individual Zn atom on the (0001) surface of Mg / DFT-PBEsol (remark: the same calculation in r2SCAN+rVV10 missed its lab check on barriers) / hopping diffusion barrier in the easiest direction: 0.035 eV / barrier for exchange with a surface atom: 0.504 eV